First-principles data

When sodium lithium yttrium phosphide (NaLi2YP2) (P-3m1, #164) is calculated with MACE-MPA-0 (machine-learned potential), the energy of formation is -0.92 eV/atom.
We ran WC on Hf2Zr2CN3 (P-3m1) and found that its energy of formation is -1.81 eV/atom.
We ran MS1 on ScAlO3 (scandium aluminate) (R32, #155) and found that its energy of formation is -3.36 eV/atom.
We ran LDA on strontium cadmium germanide (SrCd2Ge2) (I4/mmm, #139) and found that its energy of formation is -0.39 eV/atom.
When vanadium aluminum carbide (VAlC2) (P3m1, #156) is calculated with r2SCAN, the energy of formation is -0.06 eV/atom.
When Pb2ZnSnTe4 (P4mm) is calculated with r2SCAN, the energy of formation is -0.32 eV/atom.
When Zr3S2Te4 (P3m1, #156) is calculated with vdW-DF3-opt2, the energy of formation is -1.17 eV/atom.
When titanium zirconium carbide (Ti2ZrC) (P63/mmc, #194) is calculated with r2SCAN+SOC, the energy of formation is -0.55 eV/atom.
When SrCaI2Br2 (P-1) is calculated with PBEsol, the energy of formation is -2.03 eV/atom.
We ran r2SCAN+D3(BJ) on TiVS4 (P2/m) and found that its energy of formation is -1.33 eV/atom.
We ran r2SCAN+D3(BJ)-ATM on cesium rubidium magnesium iodide (CsRb2MgI5) (Immm, #71) and found that its energy of formation is -1.76 eV/atom.
When NbRuAl intermetallic (P-6m2, #187) is calculated with HSE06, the energy of formation is -0.38 eV/atom.
We ran r2SCAN on BaSr3Cu2O4Se2 (I4mm) and found that its energy of formation is -2.06 eV/atom.
When BaCaAu2Zn2 (P-3m1) is calculated with r2SCAN, the energy of formation is -0.62 eV/atom.
When MgCrO4 (magnesium chromate) (P21/c, #14) is calculated with HSE06, the energy of formation is -1.91 eV/atom. When MgCrO4 (phase not stated) is measured, the formation enthalpy is -318.3 kcal/mol.
When Sn2ZnMgP3Sb (P1, #1) is calculated with LDA, the energy of formation is -0.16 eV/atom.
We ran PBEsol on MgIn2GeO6 (R-3) and found that its energy of formation is -1.90 eV/atom.
When calcium indium oxide (Ca3InO) (Pm-3m, #221) is calculated with PBEsol, the energy of formation is -1.47 eV/atom.
When ordered Ta0.5Nb0.5S (P-31m, #162) is calculated with PBEsol, the energy of formation is -1.01 eV/atom.
We ran r2SCAN+D3(BJ) on Pt2Se3S (P2/m) and found that its energy of formation is -0.45 eV/atom.
We ran LDA on magnesium cadmium zinc oxide (MgCdZn3O5) (Imm2, #44) and found that its energy of formation is -1.86 eV/atom.
When ordered Sn0.75Ge0.25S2 (P1, #1) is calculated with PBEsol, the energy of formation is -0.26 eV/atom.
We ran HSE06 on PdTeSe4 (P2/m, #10) and found that its energy of formation is -0.10 eV/atom.
We ran PET-OMAD-S+D3(BJ) (machine-learned potential) on BiSb3Te6 (Cm, #8) and found that its energy of formation is -0.11 eV/atom.